rev-vdW-DF2 predicts that Sn2MoS5Se (P3m1) has an electronic DOS in a window of about ±0.2 eV centered on the Fermi energy of 0.175 states/eV per atom.